r²SCAN+D3(BJ)-ATM gives a sulfur substitutional on chlorine (site 2 of 2) in Ag4Cl3Br (I-42m) (1 out of 12) (remark: doubtful) a net spin moment of the cell of 0.333 μB and a largest spin moment on one atom of 0.099 μB.
r²SCAN+D3(BJ)-ATM gives an antimony substitutional on sulfur in SO3 (sulfur trioxide) (P21/c) (doped with 25% antimony) a net spin moment of the cell of 1 μB and a largest spin moment on one atom of 0.792 μB.
r²SCAN+D3(BJ) gives Y substituting for Mg in wurtzite MgTe (P63mc) (1 in 24) a net spin moment of the cell of 1 μB and a largest spin moment on one atom of 0.411 μB.
r²SCAN+D3(BJ) predicts that Hg substituting for Ga (site 3 of 5) in In3Ga5TeSe7 (P3m1) (1 in 15) (remark: doubtful) has a net spin moment of the cell of 0.102 μB and a largest spin moment on one atom of 0.025 μB.